Calculated properties

ordered GeSe₀.₂₅Te₀.₇₅ (space group Cmmm) / PET-MAD-S 1.6 (machine-learned potential) / volume 25.6 Å³/atom
ordered HgSe₀.₅Te₀.₅ (space group P3m1), uniaxially strained by +2.25% along [11̄00], zero transverse strain / r2SCAN meta-GGA / calculated band gap 0.00 eV
GaAlInB₂N₅ (space group Cm), (001)-plane biaxial strain: -2.4%, cell clamped out of plane / GW (G0W0 from r2SCAN) / calculated band gap 3.38 eV
SrCa₂Te₃ (space group Immm) / r2SCAN meta-GGA / volume 34.2 Å³/atom
La6Sb3Se2S (space group C2/m) / DFT (PBEsol) / density of states within about 0.4 eV of the Fermi level 0.458 states/eV per atom / shear modulus (Hill average) 35.26 GPa / Young's modulus (Hill average) 89.87 GPa / highest zone-centre vibration of the computed cell 199.1 cm⁻¹ / energy of mixing from La2SbSe and La2SbS in the P4/mmm structure -1.111 meV/atom / Poisson's ratio (Hill average) 0.274
ordered Mg₀.₆Zn₀.₄O (space group C2/m), -1.5% equibiaxial strain in (010) / rigid-ion Morse (force field) / volume 9.2 Å³/atom
D022 NbNi₃ / DFT (PBEsol) / lowest optical phonon at the zone centre (negative if imaginary) 182.4 cm⁻¹
TaIrRhNi (space group Pmmm) / DFT-LDA / volume 13.5 Å³/atom